orthorhombic sodium manganese(III) oxide by r²SCAN+U -> electron occupation of the 3d subshell per manganese atom 4.9, centroid of the occupied Mn 3d PDOS (E_VBM = 0) -3.48 eV, electron occupation of the 2p subshell per oxygen atom 5.2, centroid of the occupied O 2p PDOS (E_VBM = 0) -3.09 eV
C11H12N6O3 (space group Cc) by r²SCAN+rVV10 -> mean Bader charge on carbon atoms 0.43 e, mean Bader charge on hydrogen atoms 0.24 e, mean Bader charge on oxygen atoms -0.58 e, mean Bader charge on nitrogen atoms -0.97 e